According to r²SCAN on r²SCAN+rVV10 geometries, a freestanding HfO₂ membrane with (100) faces and 8 cation layers, derived from the tetragonal P42/nmc polymorph (planes indexed in a 3.6 Å × 3.6 Å × 5.2 Å cell, peroxide-type O adatom coverage of 3 per 37 Å² cell on each face) (remark: not checked against measurements) has an energy of the crystal that it was cut from relative to the bulk monoclinic (P21/c) phase of 147.5 meV per cation.
At the r²SCAN on r²SCAN+rVV10 geometries level, a freestanding Hf₀.₅Zr₀.₅O₂ membrane with (112) faces and 8 cation layers, derived from the tetragonal P42/nmc polymorph (planes indexed in a 3.6 × 3.6 × 5.2 Å lattice, alternating hafnium and zirconium planes, 2 Cl replacing oxygen at each of 1 site(s) per 37 Å² per face) (remark: not checked against measurements) shows an energy of the crystal that it was cut from relative to the bulk monoclinic (P21/c) phase of 114.1 meV per cation.
According to r²SCAN on r²SCAN+rVV10 geometries, a vacuum-separated ZrO₂ (111) slab containing 5 cation planes and constructed from the non-centrosymmetric orthorhombic structure (space group Pca2_1) (P ∥ c, 1 NH₃(ads) per face, 46 Å² cell) (remark: not checked against measurements) has an energy of the crystal that it was cut from relative to the bulk monoclinic (P21/c) phase of 50.0 meV per cation.